DFT results

With DFT-HSE06, we obtain for rhombohedral ordered Rb$_2$S$_{0.5}$Se$_{0.5}$(11$\bar{2}$0) (R$\bar{3}$m) (5.5 Å thick) a computed smallest valence-to-conduction band gap at the same k-point of 2.314 eV.
With DFT-PBEsol, we obtain for rhombohedral AgNiPt$_2$(11$\bar{2}$0) (R$\bar{3}$m) (5.5 Å thick) a computed electronic band gap of 0.0 eV.
With DFT-PBEsol, we obtain for a neutral Ti vacancy (next to 4 Cu, 4 Ti and 4 Zn) in Ti3CuZn2 (P4/mmm) (24-atom cell, from the pure elements) a formation energy of 2.3 eV.
With r2SCAN+rVV10, we obtain for a two-dimensional (2D) nanosheet of monoclinic TiZr$_2$Te$_6$ (C2/m) (2-layer-thick film) a workfunction of 5.0 eV.
Calculations on the As$_{Se}$ defect (3-fold site) in monoclinic Bi$_2$Se$_3$O$_{10}$ (C2/c) (1 out of 6) with DD-RSH-CAM yield a computed gap between the highest occupied and lowest unoccupied levels of 3.640 eV, a total spin moment per cell of 1 μ_B and a largest local spin magnetic moment μ$_{spin}$ of 0.171 μ_B.
With DFT (LDA), we obtain for orthorhombic Ga$_2$Mg$_5$Ba (Immm) (remark: doubtful: it includes the strain energy of another functional's geometry) a ΔE$_f$ of -0.2 eV per atom.
Calculations on orthorhombic RuSbP(110) (Pmn2$_1$) (10.6 Å thick) with DFT-PBEsol yield a ⟨d$_{NN}$⟩ of 2.375 Å, a distance between the top and bottom atomic planes of the slab of 8.949 Å and a separation of the closest pair of atoms of 2.225 Å.
With DFT-HSE06, we obtain for the Te$_{Se}$ defect in a sheet of Ta$_2$BSe$_2$ (1 out of 14) (remark: doubtful) a workfunction of 5.3 eV.
Calculations on rhombohedral SrKBr$_3$ (R$\bar{3}$) with r2SCAN+D4 (remark: doubtful: it includes the strain energy of another functional's geometry) yield a ΔE$_f$ of -2.4 eV per atom.
Calculations on tetragonal Ag$_8$Cr(001) (I4/mmm) (6.1 Å thick) with DFT-r2SCAN (remark: doubtful) yield a density of electronic states g(E) within roughly 0.2 eV on either side of the Fermi level of 0.380 states/eV per atom.
With DFT-r2SCAN, we obtain for monoclinic ZrYSe$_3$(010) (P2$_1$/m) (3.8 Å thick) a surface energy per unit area of 0.4 J/m2.
With PET-OMAD-S (machine-learned potential), we obtain for tetragonal Al$_2$AuPtCa (P4/nmm) a lowest ω$_{opt}$(Γ) (< 0 if imaginary) of 41.76 1/cm.
With r2SCAN+SOC, we obtain for the V$_{Rh}^{×}$ defect (4-fold site) in tetragonal GaRh$_3$La$_2$Si$_4$ (P$\bar{4}$m2) (calculated in a cell of 30 atoms) a density of electronic states g(E) within roughly 0.4 eV on either side of the Fermi level of 0.444 states/eV per atom.
Calculations on tetragonal GaPdRuZr(100) (I$\bar{4}$m2) (6.3 Å thick) with v2-sregTM yield a computed electronic band gap of 0.0 eV.
Calculations on a two-dimensional (2D) nanosheet of rhombohedral VZr$_3$Te$_8$ (R$\bar{3}$m) (2-layer-thick film) with DFT-r2SCAN (remark: doubtful: the cells may be in different spin or electronic states, so their differences needn't come from the stated change) yield a near-E$_F$ spin polarization of 65.81 % and a largest local spin magnetic moment μ$_{spin}$ of 1.985 μ_B.
Calculations on orthorhombic Sc$_2$S$_2$Te (Immm) with DFT-HSE06 yield an atomic volume of 25 Å³ per atom.
With HSE12, we obtain for the (11-20) surface of NiAg2Al5 (R3m) (5.7 Å film) (remark: doubtful: the cells may differ in a second way, such as a distortion that only some of them made, so their differences needn't come from the stated change) a workfunction of 4.4 eV.
Calculations on tetragonal Sr$_2$Ba$_2$P$_2$O (I4/mmm) with sX-LDA yield a conduction-band effective mass of 0.25 m_0.
With GFN1-xTB (tight binding), we obtain for tetragonal ordered Sn$_{0.5}$Si$_{0.5}$C$_3$ (I$\bar{4}$) a conduction-band effective mass of 0.77 m_0.
With DFT-r2SCAN, we obtain for a (11-20) film of LaHg2 (about 8 Å thick) a workfunction of 3.9 eV.
With optB88-vdW, we obtain for the Pb$_{Pt}$ defect (11-fold site) in trigonal Pt$_2$Ge (P31m) (1 out of 18) a density of electronic states g(E) within roughly 0.4 eV on either side of the Fermi level of 0.241 states/eV per atom.
Calculations on the Ag$_{Cu}^{×}$ defect in tetragonal BiCu$_2$AgF$_8$ (I422) (calculated in a cell of 24 atoms) with DFT (LDA) yield a total spin moment per cell of 0.000 μ_B and a largest local spin magnetic moment μ$_{spin}$ of 0.000 μ_B.
With DFT-r2SCAN, we obtain for tetragonal Sn$_3$In$_5$ (P4/mmm) (remark: doubtful: the k-mesh, or the interpolation on it, may be too coarse) a cell length a of 3.520 Å and a lattice parameter c of 17.23 Å.
Calculations on the (100) surface of Sr2CuCrO3S (P4/nmm) (9.7 Å film) with EV93 yield a largest local spin magnetic moment μ$_{spin}$ of 2.757 μ_B.